According to r2SCAN-D4//ωB97X-D3(BJ), the gas-phase negative-ion formation process PdCl + e⁻ → Cl⁻ + Pd (remark: not checked against measurements) has a 0 K thermochemical threshold energy of -0.34 eV.
At the CCSD(T)//ωB97X-D3(BJ) level, the gas-phase electron-impact dissociative ionization e + B(SiH$_{3}$)Cl$_{2}$ → BCl$_{2}$⁺ + SiH$_{3}$ + 2e (remark: not checked against measurements) shows a 0 K thermochemical threshold energy of 11.01 eV.
According to ωB97M-V//ωB97X-D3(BJ), the gas-phase dissociative electron attachment e⁻ + HfCl3(NEtMe) → HfCl2(NEtMe) + Cl⁻ (remark: not checked against measurements) has a 0 K thermochemical threshold energy of 1.77 eV.
At the CCSD(T)//ωB97X-D3(BJ) level, dissociative electron capture by gaseous RuOF to give RuF⁻ and atomic oxygen (remark: not checked against measurements; some of this molecule's thresholds have a large triples correction; a ground state's spin is unsure) shows a 0 K thermochemical threshold energy of 3.85 eV.
According to B2GP-PLYP-D3(BJ)//ωB97X-D3(BJ), the gas-phase dissociative ionization e⁻ + AlMe3(CO) → AlMe3⁺ + CO + 2 e⁻ (remark: not checked against measurements) has a 0 K thermochemical threshold energy of 9.13 eV.
At the CCSD(T)//ωB97X-D3(BJ) level, the gas-phase dissociative ionization e⁻ + SnF3(NH2) → SnF3 + NH2⁺ + 2 e⁻ (remark: not checked against measurements) shows a 0 K thermochemical threshold energy of 14.35 eV.
At the B2GP-PLYP-D3(BJ)//ωB97X-D3(BJ) level, the gas-phase dissociative electron attachment e⁻ + Ru(CO)2(CNMe) → Ru(CO)2⁻ + CNMe (CNMe: methyl isocyanide) (remark: not checked against measurements) shows a 0 K thermochemical threshold energy of 0.64 eV.
According to B2GP-PLYP-D3(BJ)//ωB97X-D3(BJ), the gas-phase dissociative ionization e⁻ + BH(NEtMe) → B(NEtMe)⁺ + H + 2 e⁻ (remark: not checked against measurements) has a 0 K thermochemical threshold energy of 10.97 eV.
At the ωB97M-V//ωB97X-D3(BJ) level, the gas-phase dissociative ionization e⁻ + Ru(Me-amd)2(CO)2 → Ru(Me-amd)(CO)2⁺ + Me-amd + 2 e⁻ (Me-amd: N,N'-dimethylacetamidinato) (remark: not checked against measurements; a ground state's spin is unsure) shows a 0 K thermochemical threshold energy of 10.11 eV.
At the r2SCAN-D4//ωB97X-D3(BJ) level, the gas-phase dissociative ionization e⁻ + IrCp(PH3) → IrCp⁺ + PH3 + 2 e⁻ (remark: not checked against measurements) shows a 0 K thermochemical threshold energy of 9.11 eV.
At the CCSD(T)//ωB97X-D3(BJ) level, H⁺ fragment ion production via e⁻ + AsH$_{2}$Br → AsHBr + H⁺ + 2e⁻ in the gas phase (remark: not checked against measurements) shows a 0 K thermochemical threshold energy of 16.54 eV.
At the ωB97M-V//ωB97X-D3(BJ) level, the gas-phase dissociative electron attachment e⁻ + Hf(MeCp)Me(OMe) → Hf(MeCp)(OMe) + CH3⁻ (remark: not checked against measurements; spin-contaminated) shows a 0 K thermochemical threshold energy of 3.00 eV.
At the r2SCAN-D4//ωB97X-D3(BJ) level, the gas-phase dissociative ionization e⁻ + Zn(NMe2)2 → Zn(NMe2) + NMe2⁺ + 2 e⁻ (remark: not checked against measurements; a ground state's spin is unsure; the ion is taken intact, though it has a lower isomer) shows a 0 K thermochemical threshold energy of 11.34 eV.
At the CCSD(T)//ωB97X-D3(BJ) level, the gas-phase dissociative ionization e⁻ + BMe2(NMe2) → BMe(NMe2) + CH3⁺ + 2 e⁻ (remark: not checked against measurements) shows a 0 K thermochemical threshold energy of 14.13 eV.
According to ωB97M-V//ωB97X-D3(BJ), the gas-phase dissociative electron attachment e⁻ + SiMe3(dmp) → SiMe2(dmp) + CH3⁻ (dmp: 3-dimethylaminopropyl) (remark: not checked against measurements) has a 0 K thermochemical threshold energy of 3.93 eV.
At the r2SCAN-D4//ωB97X-D3(BJ) level, dissociative electron capture by gaseous TiF(OH)$_{3}$ to give Ti(OH)$_{3}$⁻ and atomic fluorine (remark: not checked against measurements) shows a 0 K thermochemical threshold energy of 5.94 eV.
According to PBE0-D3(BJ)//ωB97X-D3(BJ), dissociative electron attachment to gas-phase Rh(PF$_{3}$) giving Rh⁻ + PF$_{3}$ (remark: not checked against measurements; an atom's spin-orbit lowering may be too small) has a 0 K thermochemical threshold energy of 1.25 eV.
At the PBE0-D3(BJ)//ωB97X-D3(BJ) level, the gas-phase dissociative ionization e⁻ + HfF2(NMe2) → HfF(NMe2) + F⁺ + 2 e⁻ (remark: not checked against measurements) shows a 0 K thermochemical threshold energy of 24.22 eV.
According to CCSD(T)//ωB97X-D3(BJ), the gas-phase dissociative electron attachment e⁻ + Hf(NH2)(NMe2) → Hf(NMe2) + NH2⁻ (remark: not checked against measurements) has a 0 K thermochemical threshold energy of 3.75 eV.
At the PBE0-D3(BJ)//ωB97X-D3(BJ) level, the gas-phase dissociative electron attachment e⁻ + CF3C≡CH → CF2CCH + F⁻ (parent molecule: 3,3,3-trifluoropropyne) (remark: not checked against measurements) shows a 0 K thermochemical threshold energy of 1.49 eV.
At the B2GP-PLYP-D3(BJ)//ωB97X-D3(BJ) level, the gas-phase dissociative ionization e⁻ + MoCl4(PMe3) → MoCl3(PMe3)⁺ + Cl + 2 e⁻ (remark: not checked against measurements) shows a 0 K thermochemical threshold energy of 9.88 eV.
At the r2SCAN-D4//ωB97X-D3(BJ) level, the gas-phase dissociative electron attachment e⁻ + IrO2F2 → IrOF2 + O⁻ (remark: not checked against measurements) shows a 0 K thermochemical threshold energy of 2.24 eV.
According to r2SCAN-D4//ωB97X-D3(BJ), the gas-phase dissociative ionization e⁻ + MoOF3 → MoOF2⁺ + F + 2 e⁻ (remark: not checked against measurements) has a 0 K thermochemical threshold energy of 14.18 eV.
At the r2SCAN-D4//ωB97X-D3(BJ) level, the gas-phase dissociative ionization e⁻ + SnH3(SMe) → SnH3 + SMe⁺ + 2 e⁻ (remark: not checked against measurements) shows a 0 K thermochemical threshold energy of 11.84 eV.